First-principles data

Cs₃MgH₅ (#140) by r2SCAN => formation energy per atom -0.32 eV atom⁻¹
Hf₅CuTe₂ (#140) by r2SCAN+rVV10 => formation energy per atom -0.44 eV atom⁻¹
LaNi2In (Pmma) by r2SCAN => formation energy per atom -0.42 eV atom⁻¹
LaRu₄Bi₁₂ (#204) by r2SCAN => formation energy per atom -0.10 eV atom⁻¹
Sr₃La₂Mn₂O₉ (#107) by r2SCAN => formation energy per atom -2.97 eV atom⁻¹
ZnMn₂S₃ (#8) by r2SCAN+rVV10 => formation energy per atom -0.99 eV atom⁻¹
BaGa2SiS6 (P1) by PBE => formation energy per atom -1.04 eV atom⁻¹
B2 CoGa (#221), nonmagnetic calculation by r2SCAN => formation energy per atom -0.16 eV atom⁻¹; vs experiment: CoGa (B2, Pm-3m): formation enthalpy = -71 kJ/mol